DFT results

interstitial O near the SiO2/Si0.5Ge0.5(001) interface, with the Si0.5Ge0.5 strained to Si, 1.9 Å into the amorphous SiO2 from interface 1, bonded to 2 Si at charge 0
functional: HSE06 hybrid DFT
remark: one site in one model; shallow levels aren't counted
stable charge across the gap of Si0.5Ge0.5: 0.00 e